First-principles data

The (110) surface of ordered TaW0.5Mo1.5N2 (space group P4mm) (thickness t = 4.2 Å) was studied in BEEF-vdW, where its density of states within about 0.2 eV of the Fermi level equals 0.883 states/eV per atom.
The (311) surface of α-Cr (thickness t = 8.9 Å) was studied in HSE06, where its density of states within about 0.2 eV of the Fermi level equals 0.468 states/eV per atom.
L12 MgPt3 was studied in r²SCAN+SOC, where its density of states within about 0.2 eV of the Fermi level equals 0.876 states/eV per atom and its mean Fermi velocity equals 4.055 10⁵ m/s.
Within PBEsol, the (110) surface of Mo4V5 (space group I4/mmm) (thickness t = 12.9 Å) is found to have a density of states within about 0.2 eV of the Fermi level of 0.935 states/eV per atom.
A (11-20) thin film of B4ScV (t ≈ 8 Å, outermost Sc atoms replaced with Ti) was studied in MS1, where its density of states within about 0.2 eV of the Fermi level equals 0.449 states/eV per atom.
The (100) surface of Y2IrNi (space group P21/m) (10.4 Å film) was studied in LDA, where its density of states within about 0.2 eV of the Fermi level equals 0.576 states/eV per atom.
Within HSE06, the (111) surface of Pd6Ag2B (space group Fm-3m) (4.6 Å film) (remark: doubtful) is found to have a density of states within about 0.2 eV of the Fermi level of 0.339 states/eV per atom.
The (110) surface of Pt3RhRu4 (space group P4mm) (thickness t = 5.7 Å) was studied in HSE06, where its density of states within about 0.2 eV of the Fermi level equals 0.874 states/eV per atom.
Within HSE06, the (010) surface of Mo6Nb3W (space group P21/m) (thickness t = 8.9 Å) is found to have a density of states within about 0.2 eV of the Fermi level of 0.584 states/eV per atom.
The (110) surface of FeGe4La2 (space group Amm2) (thickness t = 7.6 Å) was studied in r2SCAN, where its density of states within about 0.2 eV of the Fermi level equals 0.340 states/eV per atom, its spin polarisation near the Fermi level equals -9.34 % and its largest spin moment on one atom equals 2.792 μB.
Within MS1, the (101) surface of AgHf2Zn2 (space group P4/mbm) (thickness t = 10.2 Å) is found to have a density of states within about 0.2 eV of the Fermi level of 0.764 states/eV per atom.
The (111) surface of Al2CTi6 (space group Fm-3m) (thickness t = 14.1 Å) was studied in r2SCAN, where its density of states within about 0.2 eV of the Fermi level equals 0.811 states/eV per atom, its spin polarisation near the Fermi level equals -34.21 % and its largest spin moment on one atom equals 0.791 μB.
Within HSE06, the (100) surface of Ag2CuSe4Sn (space group I-42m) (thickness t = 14.2 Å) is found to have a density of states within about 0.2 eV of the Fermi level of 0.376 states/eV per atom.
Within PBEsol, a (100) thin film of InPt4 (slab thickness ca. 9 Å, Miller indices {310} in the underlying cubic lattice, Ni substitution at the outermost Pt positions) is found to have a density of states within about 0.2 eV of the Fermi level of 1.044 states/eV per atom, a spin polarisation near the Fermi level of -20.10 % and a largest spin moment on one atom of 0.543 μB.
Within r2SCAN, the (11-20) surface of Hf4AlC2Se (space group P-6m2) (8.3 Å film) is found to have a density of states within about 0.2 eV of the Fermi level of 0.480 states/eV per atom.
Within MS-PBEl, the (100) surface of Nb5Pd2 (space group I4/mmm) (8.2 Å film) is found to have a density of states within about 0.2 eV of the Fermi level of 1.036 states/eV per atom.
Within LDA, CTa2 (space group P-31m) is found to have a density of states within about 0.2 eV of the Fermi level of 0.362 states/eV per atom.
The (101) surface of Mo4Si3W (space group I4/mcm) (thickness t = 10.9 Å) was studied in PBEsol, where its density of states within about 0.2 eV of the Fermi level equals 0.752 states/eV per atom.
The (010) surface of Ga2PdY (space group Cmcm) (thickness t = 15.0 Å) was studied in r²SCAN+D3(BJ), where its density of states within about 0.2 eV of the Fermi level equals 0.442 states/eV per atom.
Within r²SCAN+SOC, the (100) surface of LaZrCu (space group Cmcm) (10.1 Å film) is found to have a density of states within about 0.2 eV of the Fermi level of 1.065 states/eV per atom.
Within r2SCAN, CoNi2Ga3 (space group P4/mmm) is found to have a density of states within about 0.2 eV of the Fermi level of 0.475 states/eV per atom.
Within PBEsol, the (010) surface of N6YZr5 (space group C2/m) (thickness t = 9.7 Å) is found to have a density of states within about 0.2 eV of the Fermi level of 0.335 states/eV per atom.
Within r2SCAN, a (110) thin film of GaHf2Nb (t ≈ 7 Å, outermost Ga atoms replaced with Zn) (remark: doubtful) is found to have a density of states within about 0.2 eV of the Fermi level of 0.953 states/eV per atom.
The (001) surface of Ir2V (space group I41/amd) (thickness t = 17.3 Å) was studied in v2-sregTM, where its density of states within about 0.2 eV of the Fermi level equals 0.886 states/eV per atom, its spin polarisation near the Fermi level equals 22.13 % and its largest spin moment on one atom equals 0.597 μB.
Within vdW-DF-C09, Ag5Se4 (space group I4/m) is found to have a density of states within about 0.2 eV of the Fermi level of 0.480 states/eV per atom.
The (10-11) surface of Ag5Al2 (space group R-3m) (thickness t = 10.0 Å) was studied in PBEsol (remark: doubtful: the cells may differ in a second way, such as a distortion that only some of them made, so their differences needn't come from the stated change), where its density of states within about 0.2 eV of the Fermi level equals 0.326 states/eV per atom.
The (110) surface of AgInIrMg (space group F-43m) (thickness t = 4.6 Å) was studied in r2SCAN, where its density of states within about 0.2 eV of the Fermi level equals 0.512 states/eV per atom.
The (010) surface of PtSn4-type IrSn4 (thickness t = 23.0 Å) was studied in vdW-DF-cx (remark: doubtful), where its density of states within about 0.2 eV of the Fermi level equals 0.347 states/eV per atom.
Within v2-sregTM, the (10-10) surface of AuCu2Mg3Y3 (space group P-62m) (thickness t = 12.8 Å) is found to have a density of states within about 0.2 eV of the Fermi level of 0.925 states/eV per atom.
Within HISS, the (0001) surface of IrRu3 (space group P63/mmc) (thickness t = 8.6 Å) is found to have a density of states within about 0.2 eV of the Fermi level of 0.678 states/eV per atom.
Within vdW-DF2, Ti7Rh (space group Immm) is found to have a density of states within about 0.2 eV of the Fermi level of 1.431 states/eV per atom.
The (010) surface of Ge2La3Ni2 (space group Immm) (thickness t = 8.6 Å) was studied in r²SCAN+rVV10, where its density of states within about 0.2 eV of the Fermi level equals 0.731 states/eV per atom.